Task: estimate the r²SCAN-L result for RbCaCl3 (space group I4/mcm).
Answer: calculated energy gap 5.7 eV

Task: estimate the r²SCAN result for SrHOI (space group P63mc).
Answer: calculated energy gap 4.1 eV

Task: estimate the HSE12s result for the (110) facet of tetragonal MgAu$_{2}$Bi (space group P4/mmm, tetragonal) (slab thickness = 12.1 Å).
Answer: calculated energy gap 0.0 eV

Q: What does OFR2 give for MnP-type nickel monosilicide (space group Pnma, orthorhombic)?
A: The calculated energy gap is 0.0 eV.
As measured, it has a band gap of 0 eV (metallic, no gap).

Task: estimate the HSE12s result for tetragonal actinium oxybromide (space group P4/nmm, tetragonal).
Answer: calculated energy gap 5.6 eV

Q: What does MS2 give for hexagonal Sc$_{3}$Sn$_{2}$Si$_{3}$ (space group P$\bar{6}$2m, hexagonal)?
A: The calculated energy gap is 0.0 eV.

Q: What does HSE06 give for the (110) surface of ScRhCoIn (space group F-43m) (4.4 Å film)?
A: The calculated energy gap is 0.0 eV.

Task: estimate the LDA result for the (10$\bar{1}$0) facet of hexagonal Ti$_{2}$Si (space group P6$_{3}$/mmc, hexagonal) (slab thickness = 15.2 Å).
Answer: calculated energy gap 0.0 eV

Task: estimate the LDA result for the (11$\bar{2}$0) facet of trigonal CaCu$_{2}$As$_{2}$ (space group P$\bar{3}$m1, trigonal) (slab thickness = 4.0 Å).
Answer: calculated energy gap 0.0 eV

Task: estimate the GAM result for the (001) facet of cubic cerium monoxide (space group Fm$\bar{3}$m, cubic) (slab thickness = 14.8 Å).
Answer: calculated energy gap 0.0 eV

Task: estimate the r²SCAN result for the (11$\bar{2}$0) facet of rhombohedral MgHgI$_{2}$ (space group R$\bar{3}$m, rhombohedral) (slab thickness = 8.2 Å) (remark: doubtful: the cells may differ in a second way, such as a distortion that only some of them made, so their differences needn't come from the stated change).
Answer: calculated energy gap 2.7 eV

Q: What does HSE06+D3(BJ) give for a 2D sheet of Br6 Li2 U1 (space group #163) (1 layer) (remark: not the ground state; doubtful)?
A: The calculated energy gap is 3.1 eV.

Task: estimate the HSE06+D3(BJ) result for trigonal Nb$_{3}$PtS$_{8}$ (space group P$\bar{3}$m1, trigonal).
Answer: calculated energy gap 0.0 eV

Task: estimate the HSE06 result for a (110) slab of Ti$_{3}$TaNb (thickness t ≈ 10 Å (ordered-cell indices), Hf substitution at the outermost Nb sites).
Answer: calculated energy gap 0.0 eV

Q: What does HSE06 give for a (10-11) film of Zn4Al (about 10 Å thick ({733} on the underlying cubic axes), with Li for the outermost Zn)?
A: The calculated energy gap is 0.0 eV.

Q: What does HSE06+D3 give for Sb4STe5 (space group C2/m)?
A: The calculated energy gap is 0.3 eV.

Q: What does HSE06 give for monoclinic Na$_{2}$LaSbS$_{4}$ (space group P2/m, monoclinic)?
A: The calculated energy gap is 1.9 eV.

Q: What does HISS give for orthorhombic SrAs (space group Immm, orthorhombic)?
A: The calculated energy gap is 0.6 eV.

Q: What does HSEsol give for a (001) slab of ZrMnGe (film thickness ~14 Å, plane indexed on the ordered lattice)?
A: The calculated energy gap is 0.0 eV.

Q: What does vdW-DF2 give for the (100) facet of tetragonal In$_{4}$GaP$_{4}$As (space group I$\bar{4}$m2, tetragonal) (slab thickness = 4.1 Å)?
A: The calculated energy gap is 1.1 eV.

Q: What does LDA give for Ti4SiC2S (space group Amm2)?
A: The calculated energy gap is 0.0 eV.

Q: What does HSE06 give for tetragonal SrMg$_{2}$Y (space group P4/mmm, tetragonal)?
A: The calculated energy gap is 0.0 eV.

Q: What does HSE12 give for hexagonal Sc$_{3}$Ga$_{4}$Ge$_{2}$ (space group P$\bar{6}$2m, hexagonal)?
A: The calculated energy gap is 0.0 eV.

Task: estimate the PBEsol result for the (100) facet of tetragonal PdZn$_{3}$ (space group I4/mmm, tetragonal) (slab thickness = 7.5 Å).
Answer: calculated energy gap 0.0 eV